Calculated properties

At the r2SCAN+rVV10 level, Cs2PdCl2F2 (Cmmm) shows a Bader volume averaged over Cs sites of 34.9 Å3, a Bader volume averaged over Pd sites of 21.2 Å3, a Bader volume averaged over Cl sites of 32.1 Å3 and a Bader volume averaged over F sites of 15.2 Å3.
According to DFT-r2SCAN, Ag2SiAs2 (I-42d) has a Bader volume averaged over Ag sites of 21.3 Å3, a Bader volume averaged over Si sites of 12.4 Å3 and a Bader volume averaged over As sites of 24.0 Å3.
According to DFT-r2SCAN, RbGaH2AsO4F3 (C2/c) has a Bader volume averaged over Rb sites of 25.7 Å3, a Bader volume averaged over Ga sites of 6.6 Å3, a Bader volume averaged over H sites of 1.5 Å3, a Bader volume averaged over As sites of 7.6 Å3, a Bader volume averaged over O sites of 17.7 Å3 and a Bader volume averaged over F sites of 14.5 Å3.
According to DFT-r2SCAN, CaMg3Rh2 (P6/mmm) has a Bader volume averaged over Ca sites of 15.3 Å3, a Bader volume averaged over Mg sites of 7.8 Å3 and a Bader volume averaged over Rh sites of 40.2 Å3.
According to DFT-r2SCAN, spinel sodium tungstate has a Bader volume averaged over Na sites of 8.1 Å3, a Bader volume averaged over W sites of 11.3 Å3 and a Bader volume averaged over O sites of 16.6 Å3.
According to DFT-r2SCAN, barium tungstate (Cmcm) has a Bader volume averaged over Ba sites of 22.2 Å3, a Bader volume averaged over W sites of 8.8 Å3 and a Bader volume averaged over O sites of 13.5 Å3.
According to DFT-r2SCAN, Ba5Ag2Zn5 (C2/m) has a Bader volume averaged over Ba sites of 32.1 Å3, a Bader volume averaged over Ag sites of 30.5 Å3 and a Bader volume averaged over Zn sites of 34.4 Å3.
According to DFT-r2SCAN, Zr2Zn3In3 (Pmmm) has a Bader volume averaged over Zr sites of 16.2 Å3, a Bader volume averaged over Zn sites of 17.6 Å3 and a Bader volume averaged over In sites of 22.3 Å3.